Calculated properties

* intermediate in the oxidative addition reaction Co(CO)2(NO) + Si2H6 → Co(SiH3)2(CO)2(NO) in the gas phase, singlet, with both the reactant and the product bonds: PBE0-D3(BJ)//ωB97X-D3(BJ) (remark: not checked against measurements; spin-contaminated) ΔH(298 K) relative to separated reactants -59.9 kJ/mol
* precursor complex in the gas-phase ligand metathesis of Al(CH3)3 with AlI3 giving Al(CH3)2I and Al(CH3)I2, multiplicity: singlet: PBE0-D3(BJ)//ωB97X-D3(BJ) (remark: not checked against measurements) ΔH(298 K) relative to separated reactants -47.9 kJ/mol
* intermediate in the gas-phase ligand metathesis Ir(CH2CHCH2)(CO)3 + Si2H6 → IrH(CO)3 + CH2CHCH2SiH2SiH3, S = 0, its only reacting bonds being the original Ir–C and the newly formed Ir–H: r2SCAN-D4//ωB97X-D3(BJ) (remark: not checked against measurements) ΔH(298 K) relative to separated reactants -36.1 kJ/mol
* product complex (PC) for the ligand exchange WF6(g) + AlH(CH3)2(g) → WHF5(g) + Al(CH3)2F(g), multiplicity: singlet: PBE0-D3(BJ)//ωB97X-D3(BJ) (remark: not checked against measurements) ΔH(298 K) relative to separated reactants -140.4 kJ/mol
* pre-reactive complex in the gas-phase reaction of MoF6 with (CH3)2NNH2 forming Mo(CH3N(CH3)NH)F5 and HF, multiplicity: singlet: PW6B95-D3(BJ)//ωB97X-D3(BJ) (remark: not checked against measurements) ΔH(298 K) relative to separated reactants -72.3 kJ/mol
* intermediate in the gas-phase ligand metathesis CuI + AlCl3 → CuCl + AlCl2I, singlet, with both the reactant and the product bonds: ωB97M-V//ωB97X-D3(BJ) (remark: not checked against measurements) ΔH(298 K) relative to separated reactants -147.2 kJ/mol
* reactant complex in the gas-phase reaction of MoO2Br2 with C6H5OH to give MoO(OC6H5)(OH)Br2, singlet; second reactant: a molecular model of a phenolic hydroxyl; surface modeled: an oxidised carbon mask, or a resist: r2SCAN-D4//ωB97X-D3(BJ) (remark: not checked against measurements) ΔH(298 K) relative to separated reactants -26.1 kJ/mol
* reactant complex of the gas-phase abstraction Ru(C2H5)Cp(CO)2 + CH3 → Ru(CH3CH)Cp(CO)2 + CH4, 2S+1 = 2: r2SCAN-D4//ωB97X-D3(BJ) (remark: not checked against measurements) ΔH(298 K) relative to separated reactants -2.4 kJ/mol
* product complex (PC) for the ligand exchange RuOF4(g) + AlCl3(g) → RuOClF3(g) + AlCl2F(g), multiplicity: singlet: ωB97M-V//ωB97X-D3(BJ) (remark: not checked against measurements) ΔH(298 K) relative to separated reactants -166.4 kJ/mol
* reactant complex of the gas-phase abstraction Ru(EtCp)(dmpd) + CH3 → Ru(CH3C(CH2)CHC(CH2)CH2)(EtCp) + CH4, doublet; dmpd: 2,4-dimethylpentadienyl: r2SCAN-D4//ωB97X-D3(BJ) (remark: not checked against measurements) ΔH(298 K) relative to separated reactants -17.6 kJ/mol
* reactant complex of the gas-phase ligand exchange WH2Cp2 + Zn(C2H5)2 → WH(C2H5)Cp2 + ZnH(C2H5), multiplicity: singlet: ωB97M-V//ωB97X-D3(BJ) (remark: not checked against measurements) ΔH(298 K) relative to separated reactants -47.5 kJ/mol
* an intermediate of the gas-phase addition WO2Cl2 + BH3 → WH(O)(BH2O)Cl2, singlet, with both the old and the new bonds: ωB97M-V//ωB97X-D3(BJ) (remark: not checked against measurements) ΔH(298 K) relative to separated reactants -89.0 kJ/mol